DFT results

* K4I3Cl (Pm-3m): PBE+D3(BJ) (remark: doubtful: it includes the strain energy of another functional's geometry) energy of mixing from KCl and KI in the Fm-3m structure 35.59 meV/atom